Calculated properties

- polar orthorhombic Hf₀.₅Zr₀.₅O₂(111) thin film (space group Pca2_1) with rhodium (111) top and bottom electrodes shorted together, 6 cation planes thick, ordered alloy, fcc Rh strained to fit the film, abrupt single-domain model, polarization counted from cubic fluorite, with 1/2 O removed and 1/2 N added for each outermost cation at its top interface, polarized toward the top interface: LDA on r2SCAN+rVV10 geometries (remark: the same calculation in HSE06 missed its lab check) electron barrier (interface that the polarization points away from) 1.69 eV, electron barrier (interface that the polarization points toward) 1.45 eV, hole barrier (interface that the polarization points away from) 2.29 eV, hole barrier (interface that the polarization points toward) 2.53 eV
- shorted Hf₀.₅Zr₀.₅O₂ FeCAP (Pca21 phase, (001) orientation) with TaC(110) on both sides, 8 cation planes thick, ordered alloy, rock-salt TaC strained to fit the film, abrupt single-domain model, polarization counted from cubic fluorite: PBEsol with a finer k-mesh on r2SCAN+rVV10 geometries (remark: the same calculation in HSE06 missed its lab check) electron barrier (interface that the polarization points away from) 1.90 eV, electron barrier (interface that the polarization points toward) 0.70 eV, hole barrier (interface that the polarization points away from) 2.11 eV, hole barrier (interface that the polarization points toward) 3.30 eV
- metal–ferroelectric–metal stack (P4mm PbZr₀.₅Ti₀.₅O₃ (001) film, VN (001) electrodes, short-circuited), 17 cation planes thick, ending in (Zr,Ti)O2, ordered alloy, rock-salt VN strained to fit the film, abrupt single-domain model: RPBE on r2SCAN+rVV10 geometries (remark: the same calculation in HSE06 missed its lab check; sensitive to spin; carriers spilled into the film in r2SCAN+rVV10, so barriers and fields reflect a pinned band edge, not the interface) electron barrier (interface that the polarization points away from) 0.42 eV, electron barrier (interface that the polarization points toward) -0.29 eV, hole barrier (interface that the polarization points away from) 2.07 eV, hole barrier (interface that the polarization points toward) 2.79 eV
- shorted FeCAP made of (111)-oriented Pca21 Hf₀.₅Zr₀.₅O₂ and Ru(0001) electrodes, 6 cation planes thick, ordered alloy, hcp Ru strained to fit the film, abrupt single-domain model, polarization counted from cubic fluorite, with Nb in place of the metal of the electrode's first plane at its top interface, polarized away from the top interface: r2SCAN+rVV10 (remark: the same calculation in HSE06 missed its lab check) electron barrier (interface that the polarization points away from) 0.97 eV, electron barrier (interface that the polarization points toward) 2.01 eV, hole barrier (interface that the polarization points away from) 3.63 eV, hole barrier (interface that the polarization points toward) 2.59 eV
- Ta(111)/w-Al₀.₈₆B₀.₁₄N(0001)/Ta(111) capacitor in short circuit, 8 cation planes thick, ordered alloy with zigzag chains of the rarer cation, bcc Ta strained to fit the film, single domain: PBEsol on r2SCAN+rVV10 geometries (remark: the same calculation in HSE06 missed its lab check; an electrode reconstructed; an interface reacted) electron barrier (interface that the polarization points away from) 1.92 eV, electron barrier (interface that the polarization points toward) 1.57 eV, hole barrier (interface that the polarization points away from) 2.48 eV, hole barrier (interface that the polarization points toward) 2.83 eV
- short-circuited V/PbZr₀.₅Ti₀.₅O₃/V heterostructure (tetragonal P4mm film, all layers (001)-oriented), 17 cation planes thick, ending in PbO, ordered alloy, bcc V strained to fit the film, single domain: r2SCAN+rVV10 (remark: the same calculation in HSE06 missed its lab check; the electrode is strained by up to 5.3%; an interface reacted) electron barrier (interface that the polarization points away from) 0.95 eV, electron barrier (interface that the polarization points toward) 0.58 eV, hole barrier (interface that the polarization points away from) 1.86 eV, hole barrier (interface that the polarization points toward) 2.23 eV
- shorted thin-film capacitor of wurtzite-structured Ga₀.₆₇Sc₀.₃₃N(0001) with N-terminated ZrN(111) as top and bottom electrodes, 8 cation planes thick, ordered alloy with zigzag chains of the rarer cation, rock-salt ZrN strained to fit the film, abrupt single-domain model: PBEsol with a finer k-mesh on r2SCAN+rVV10 geometries (remark: the same calculation in HSE06 missed its lab check; an electrode reconstructed) electron barrier (interface that the polarization points away from) 2.64 eV, electron barrier (interface that the polarization points toward) 1.23 eV, hole barrier (interface that the polarization points away from) 0.33 eV, hole barrier (interface that the polarization points toward) 1.74 eV
- shorted FeCAP made of (111)-oriented Pca21 ZrO₂ and Ru(0001) electrodes, 6 cation planes thick, hcp Ru strained to fit the film, abrupt single-domain model, polarization counted from cubic fluorite, with 1/2 O added and 1/2 H added for each outermost cation at its top interface, polarized toward the top interface: PBEsol with a finer k-mesh on r2SCAN+rVV10 geometries (remark: the same calculation in HSE06 missed its lab check) electron barrier (interface that the polarization points away from) 1.45 eV, electron barrier (interface that the polarization points toward) 1.99 eV, hole barrier (interface that the polarization points away from) 2.38 eV, hole barrier (interface that the polarization points toward) 1.84 eV